When crystalline HfNbN2 on amorphous ZrO2 is calculated with r²SCAN (remark: a learned potential made the glass; this method failed its lab check), the gate electrode EWF is 3.474 eV.

We ran r2SCAN+rVV10 with HSE06 band edges on a film of MoO3(100) on cubic ZrO2(110) and found that its valence band offset Ev(MoO3) − Ev(ZrO2) is -1.93 eV and its conduction band offset Ec(MoO3) − Ec(ZrO2) is -3.72 eV.

We ran r2SCAN+rVV10 on the Ta(110)–CoO-ended delafossite-type PtCoO2(01−11) interface (remark: this method failed its lab check) and found that its work of separation W_sep is 4.19 J m-2, its work of adhesion (limited to the metal's work of cohesion) is 4.19 J m-2 and its θc is 62 deg.

When a film of AuZn(110) on BaMoO3(100) is calculated with r2SCAN+rVV10, the work of separation W_sep is 1.30 J m-2, the minimum distance across the interface d_min is 2.34 angstrom and the ΔΦ (AuZn relative to BaMoO3) is 1.66 eV.

When an ErAs/GaN(0001) Schottky contact is calculated with r²SCAN, the interfacial energy is 1.55 J m-2.

We ran r2SCAN+rVV10 on a film of SnO2(100) on tetragonal BaTiO3(110) and found that its work of separation W_sep is 1.93 J m-2, its minimum distance across the interface d_min is 1.93 angstrom and its interface dipole potential is 1.61 eV.

We ran r²SCAN on an YSe/AlN(000-1) Schottky contact and found that its interfacial energy is 1.44 J m-2.

We ran r2SCAN+rVV10 on monolayer ZrS3 on Ag(111) and found that its unrelaxed work of adhesion is 0.681 J m-2, its interfacial separation d_int is 2.716 angstrom, its contact work function is 4.399 eV and its ΔE_vac on adding the sheet is 0.304 eV.